First-principles data

ScRhZn2 (I4/mmm); r²SCAN; Sc 3d electron count per atom (filled states): 2.1; Sc 3d-band center vs. EF (occupied states): -2.77 eV; Rh 4d electron count per atom (filled states): 8.6; Rh 4d-band center vs. EF (occupied states): -2.79 eV; Zn 3d electron count per atom (filled states): 9.9; Zn 3d-band center vs. EF (occupied states): -7.74 eV
SrAl2Te4 (P4/nbm); r²SCAN+rVV10; Al 3p electron count per atom (filled states): 1.8; Te 5s electron count per atom (filled states): 1.7; occupied Te 5s band center relative to the valence band maximum: -10.39 eV; Te 5p electron count per atom (filled states): 4.6; occupied Te 5p band center relative to the valence band maximum: -1.85 eV
platinum gallium boride Pt3GaB (R32); r²SCAN; Pt 5d electron count per atom (filled states): 8.9; Pt 5d-band center vs. EF (occupied states): -4.00 eV; Ga 4s electron count per atom (filled states): 1.3; Ga 4s-band center vs. EF (occupied states): -6.95 eV; Ga 4p electron count per atom (filled states): 2.0; Ga 4p-band center vs. EF (occupied states): -4.23 eV
uranium titanium germanide U3TiGe5 (P63/mcm); r²SCAN; Ge 4s electron count per atom (filled states): 1.3; Ge 4s-band center vs. EF (occupied states): -8.24 eV; Ge 4p electron count per atom (filled states): 2.5; Ge 4p-band center vs. EF (occupied states): -2.28 eV